Computed values

With RPBE//rev-vdW-DF2, we obtain for the reaction SiH3Cl* → SiH2Cl* + H* on Ni/Si-terminated NiSi(111) precovered with 1.9 (Cp) per nm² (cell cross-section 1.54 nm^2) (remark: the surface itself rearranges; it binds differently on the clean surface; the clean surface's cell may differ in width; the clean surface's value is doubtful) a ΔE_a,app (covered − clean), with gas-phase reference states of -0.08 eV. Calculations on the reaction TiCpCl3* → TiCpCl2* + Cl* on Al-terminated γ-TiAl(110) precovered with 17.5 Al per nm² (1.37 nm² cell) with harmonic transition-state theory on optB88-vdW//rev-vdW-DF2 (remark: the same calculation in rev-vdW-DF2 missed its lab check on clean surfaces' barriers; an adsorbed state may be short-lived; may be too fast, as any rise to the separated fragments isn't counted) yield a log10(k_1/s⁻¹), forward step, T = 200 °C of 11.8, a log10(k_1/s⁻¹), forward step, T = 300 °C of 12.0 and a log10(k_1/s⁻¹), forward step, T = 400 °C of 12.0. With hybrid DFT (HSE06), we obtain for Mg on In's site next to Sn on In's site in bixbyite In2O3 (Ia-3) (charge +1, spin 1/2, on the In site with 6 O at a mean 2.18 Å and the In site with 6 O at a mean 2.19 Å, about C1 symmetry, nucleus: Mg with 6 O at 2.09 to 2.24 Å, part of the defect, 2.09 Å from the atom with the most spin) (remark: the isotropic part lacks core polarization) an isotropic hyperfine constant a(²⁵Mg) of 3.95 MHz and a ²⁵Mg axial hyperfine parameter b (A∥ = a + 2b) of -0.24 MHz. Calculations on a Ga atom (bonded to 4 O; 3.76 Å from the defect) at an O vacancy holding two H (charge 0; as two H on metals; the missing O was bonded to 2 Ga and 2 Zn; nearest metals Ga at 2.2 Å, Ga at 2.4 Å, Zn at 2.5 Å, Zn at 2.6 Å and Ga at 3.6 Å) in amorphous gallium-zinc oxide (2:1 Ga:Zn) with HSE06 on r2SCAN geometries (remark: such values missed their lab check; a learned potential made the glass) yield a ⁷¹Ga NMR quadrupolar coupling parameter C_Q of 13.0 MHz. With r2SCAN-D4/SMD//B3LYP-D4, we obtain for aqueous-phase scission of the silicon–germanium bond in SiF3-Ge(SiH3)3 (a molecular model for SiGe) by the F⁻ ion (3 extra explicit H2O, [etchant] = 1 M, associative pathway) (remark: this method missed its lab check) a Gibbs free energy of the first intermediate (adduct) relative to the separated reactants at 25 °C of -26.8 kJ mol⁻¹, a Gibbs free energy of TS2 (Si–O bond formation) relative to the separated reactants at 25 °C of -11.1 kJ mol⁻¹, a Gibbs free energy change from the separated reactants to the second intermediate, an adduct, at 25 °C of -24.5 kJ mol⁻¹, a ΔG(separated reactants → Si-Ge cleavage TS3) at 25 °C of -15.1 kJ mol⁻¹, a relative Gibbs energy of IM3 at 25 °C (bond broken, new group bound to the center, separated reactants = 0) of -30.4 kJ mol⁻¹ and a relative Gibbs energy of intermediate 4 with respect to the separated reactants, with the bond broken and a new group attached to the center, at 25 °C of -28.2 kJ mol⁻¹. With HSE06-D3(BJ)//r2SCAN+rVV10, we obtain for the reaction Al-N-H* + SiH2Cl2 → Al-N-SiH2Cl* + HCl (next cycle's ligand exchange; following N-H* + AlMe3 → N-AlMe2* + CH4 and then N-AlMe2* + NH3 → N-AlMe(NH2)* + CH4 and then N-AlMe(NH2)* + NH3 → N-Al(NH2)2* + CH4; the grafted Al is bonded to one N and two NH2 of the surface) on β-Si3N4(0001) with NH2 at 6.0 × 10¹⁴ cm⁻² and NH at 6.0 × 10¹⁴ cm⁻² (slab area 1.50 nm² per cell) a calculated energy gap of the unreacted thin slab including surface states of 4.17 eV, a position of the slab's highest filled level on the vacuum scale prior to the reaction step of -5.02 eV, a lowest unoccupied eigenvalue of the slab prior to the step (E_vac = 0) of -0.85 eV, a calculated gap between the highest occupied and lowest unoccupied levels of the thin slab at the transition state (surface states included) of 4.83 eV, a calculated E_gap (thin slab, incl. surface states, after reaction, any gas product removed) of 4.40 eV and an E_HOMO (slab, vs. vacuum, after reaction, any gas product removed) of -5.57 eV. With rev-vdW-DF2, we obtain for NH3 adsorbed on Mo(321) precovered with 6.3 Br per nm² (1.11 nm² cell) (remark: this method missed its lab check on clean surfaces; the layer rearranges into a higher form than its reference, and a lower one may exist) an E_ads (negative if bound) of -1.05 eV and a ΔΔE_ads vs. clean surface (positive = weaker binding) of 0.14 eV. With CCSD(T)//ωB97X-D3(BJ), we obtain for the gas-phase dissociative ionization e⁻ + SiPhF3 → SiF3 + Ph⁺ + 2 e⁻ (remark: not checked against measurements) a thermochemical onset at 0 K of 12.97 eV. Calculations on P on O's site in MgAl2O4 spinel (Fd-3m) with DD-RSH-CAM yield a minimum P–O interatomic distance in charge state +3 of 1.69 Å, an off-center displacement of P (charge state +3) of 1.16 Å, a minimum P–Mg interatomic distance in charge state +1 of 2.36 Å, an off-center displacement of P (charge state +1) of 0.58 Å, a minimum P–Al interatomic distance in charge state 0 of 2.27 Å and an off-center displacement of P (charge state 0) of 0.47 Å. With DD-PBE0 on HSE06 geometries, we obtain for Zr substituting for Si paired with Hf substituting for Si (Zr_Si–Hf_Si) in low quartz (silicon dioxide) (charge +1, spin 1/2, about C1 symmetry, nucleus: O with 1 Si at 1.62 Å and 1 Zr at 1.90 Å, 2.52 Å from the atom with the most spin) an isotropic ¹⁷O hyperfine constant A_iso of -7.55 MHz, a uniaxial hyperfine constant b of the oxygen-17 nucleus (A∥ = a + 2b) of -6.00 MHz, a quadrupolar coupling constant χ of oxygen-17 of -2.84 MHz and a net spin within the atom's Voronoi cell of 0.029 electrons. Calculations on the oxidative addition Rh(CH2CHCH2)(CO)(g) + H2S(g) → RhH(CH2CHCH2)(SH)(CO)(g) with ωB97M-V//ωB97X-D3(BJ) (remark: this method missed its lab check on activation energies; part of the path wasn't followed, so the barrier may be higher) yield an enthalpy of the singlet transition state relative to the separated reactants at 298 K of -80.1 kJ mol⁻¹. Calculations on Ag substituting for Ti (Ag_Ti) in antiferrodistortive STO (spin state with total moment 1 μB for defect charge -2 and 0 μB for defect charge -3) with hybrid DFT (HSE06) (remark: depends on the cell's size; may include a distortion of the host itself; such values missed their lab check) yield an emission bandwidth at 0 K for hole capture by a center of charge -3 of 0.49 eV.